Simulation summary

beta-Si3N4 [P63/m], Al on Si's site next to interstitial H
functional: hybrid DFT (HSE06)
binding energy Eb (positive if bound) for (Al_Si-H_i)[0] from Al_Si[-1] + H_i[+1]: 0.94 eV
binding energy Eb (positive if bound) for (Al_Si-H_i)[-2] from Al_Si[-1] + H_i[-1]: -0.44 eV

α-aluminium oxide, C incorporated on the Al sublattice next to C incorporated on the O sublattice
functional: PBE0
remark: the host may rearrange around C_Al–C_O(+4); a level of C_Al–C_O may be missing
binding energy Eb (positive if bound) for (C_Al-C_O)[+4] from C_Al[+1] + C_O[+3]: 3.13 eV

monoclinic hafnium dioxide [P21/c], Ba incorporated on the Hf sublattice next to Sr incorporated on the Hf sublattice
functional: PBE0
remark: the host may rearrange around Ba_Hf(0)
binding energy Eb (positive if bound) for (Ba_Hf-Sr_Hf)[-2] from Ba_Hf[0] + Sr_Hf[-2]: 0.85 eV

carbon [Fd-3m], substitutional As next to a lattice vacancy
functional: hybrid DFT (HSE06)
binding energy Eb (positive if bound) for (As_C-V_C)[+1] from As_C[+1] + V_C[0]: 5.48 eV
binding energy Eb (positive if bound) for (As_C-V_C)[0] from As_C[+1] + V_C[-1]: 7.15 eV
binding energy Eb (positive if bound) for (As_C-V_C)[-1] from As_C[+1] + V_C[-2]: 10.60 eV

C-type yttrium(III) oxide, Zr incorporated on the Y sublattice next to a H interstitial
functional: PBE0
binding energy Eb (positive if bound) for (Zr_Y-H_i)[+2] from Zr_Y[+1] + H_i[+1]: -0.26 eV
binding energy Eb (positive if bound) for (Zr_Y-H_i)[0] from Zr_Y[+1] + H_i[-1]: 0.30 eV
binding energy Eb (positive if bound) for (Zr_Y-H_i)[-1] from Zr_Y[0] + H_i[-1]: 0.14 eV
binding energy Eb (positive if bound) for (Zr_Y-H_i)[-2] from Zr_Y[-1] + H_i[-1]: -0.05 eV

aluminum nitride, B incorporated on the Al sublattice next to Li incorporated on the Al sublattice
functional: PBE0
remark: the host may rearrange around B_Al–Li_Al(+1)
binding energy Eb (positive if bound) for (B_Al-Li_Al)[+1] from B_Al[+1] + Li_Al[0]: 0.64 eV

4H-SiC [P63mc], N on C's site next to interstitial H
functional: hybrid DFT (HSE06)
binding energy Eb (positive if bound) for Fermi energy at the valence band edge: -0.44 eV
binding energy Eb (positive if bound) for Fermi energy at mid-gap: 0.34 eV
binding energy Eb (positive if bound) for Fermi energy at the conduction band edge: 0.74 eV
binding energy Eb (positive if bound) for neutral defects: 2.68 eV

quartz-type germanium oxide, N incorporated on the O sublattice next to Si incorporated on the Ge sublattice
functional: hybrid DFT (HSE06)
binding energy Eb (positive if bound) for Fermi energy at mid-gap: -0.29 eV
binding energy Eb (positive if bound) for Fermi energy at the conduction band edge: -0.41 eV
binding energy Eb (positive if bound) for neutral defects: -0.29 eV

low quartz (silicon dioxide), N incorporated on the O sublattice next to S incorporated on the O sublattice
functional: DFT (r2SCAN)
binding energy Eb (positive if bound) for (N_O-S_O)[+1] from N_O[0] + S_O[+1]: 1.53 eV
binding energy Eb (positive if bound) for (N_O-S_O)[0] from N_O[0] + S_O[0]: 0.24 eV
binding energy Eb (positive if bound) for (N_O-S_O)[-1] from N_O[-1] + S_O[0]: 0.22 eV

h-BN [P63/mmc], N on B's site next to interstitial H
functional: hybrid DFT (HSE06)
remark: some electrons of N_B–H_i(-3) may be the host's own; N_B–H_i(-3) may not be converged; the host may rearrange around N_B(-1)
binding energy Eb (positive if bound) for (N_B-H_i)[-3] from N_B[-1] + H_i[-1] + e⁻: 2.29 eV

HZO [Pc], Ga incorporated on the Hf sublattice next to Ti incorporated on the Hf sublattice, an ordered alloy
functional: DFT (r2SCAN)
binding energy Eb (positive if bound) for (Ga_Hf-Ti_Hf)[0] from Ga_Hf[0] + Ti_Hf[0]: 0.25 eV
binding energy Eb (positive if bound) for (Ga_Hf-Ti_Hf)[-1] from Ga_Hf[-1] + Ti_Hf[0]: 0.15 eV
binding energy Eb (positive if bound) for (Ga_Hf-Ti_Hf)[-2] from Ga_Hf[-1] + Ti_Hf[-1]: -0.07 eV
binding energy Eb (positive if bound) for (Ga_Hf-Ti_Hf)[-3] from Ga_Hf[-1] + Ti_Hf[-2]: -0.17 eV

monoclinic ZrO2 [P21/c], vacancy of Zr next to interstitial H
functional: PBE0
remark: v_Zr can rearrange into a lower defect
binding energy Eb (positive if bound) for (V_Zr-H_i)[-3] from V_Zr[-4] + H_i[+1]: 2.31 eV

monoclinic gallia, Be incorporated on the Ga sublattice next to Li incorporated on the Ga sublattice
functional: hybrid DFT (HSE06)
remark: the host may rearrange around Be_Ga–Li_Ga(+1)
binding energy Eb (positive if bound) for (Be_Ga-Li_Ga)[+1] from Be_Ga[0] + Li_Ga[+1]: 0.67 eV

diamond cubic Si [Fd-3m], vacancy of Si next to a vacancy of Si
functional: hybrid DFT (HSE06)
binding energy Eb (positive if bound) for Fermi energy at the valence band edge: 1.98 eV
binding energy Eb (positive if bound) for Fermi energy at mid-gap: 2.32 eV
binding energy Eb (positive if bound) for neutral defects: 2.32 eV

InGaZnO4 [P2/m], Li on Zn's site next to a vacancy of Zn, an ordered alloy
functional: DFT (r2SCAN)
binding energy Eb (positive if bound) for (Li_Zn-V_Zn)[-2] from Li_Zn[-1] + V_Zn[-1]: -0.33 eV
binding energy Eb (positive if bound) for (Li_Zn-V_Zn)[-3] from Li_Zn[-1] + V_Zn[-2]: -0.76 eV

hexagonal La2O3 [P-3m1], F on O's site next to a vacancy of La
functional: DFT (r2SCAN)
remark: the host may rearrange around F_O–v_La(0); F_O–v_La can rearrange into a lower defect; the host may rearrange around v_La(-1)
binding energy Eb (positive if bound) for (F_O-V_La)[0] from F_O[+1] + V_La[-1]: 0.46 eV